PET-OMAD-S (machine-learned potential) gives WMo3Te3S2Se3 (space group Pm) (remark: doubtful: it includes the strain energy of another functional's geometry) an energy of mixing from WMo3S5Se3 and WMo3Te5Se3 in the Pm structure of 15.59 meV/atom.